Computed values

When the Te_S defect in YbLiS2 (space group R-3m, #166) (sublattice concentration 1/14) is calculated with r²SCAN+rVV10, the N(E) within ~0.4 eV of E_F is 2.793 states/eV per atom.

We ran SCAN+rVV10 on Al2ZnW (space group I-4m2, #119) (remark: doubtful: it includes the strain energy of another functional's geometry) and found that its formation energy per atom is -0.14 eV per atom.

We ran DFT-PBEsol on In2Hf6N (space group P-3m1, #164) and found that its compression modulus is 128 GPa.

When Zn4Pd3Co (space group P4/mmm, #123) is calculated with PBEsol+DMFT, the largest screened d-shell local moment in the paramagnetic phase is 0.194 μ_B, the maximum instantaneous local moment of a d shell is 1.311 μ_B and the quasiparticle mass renormalisation is 1.232.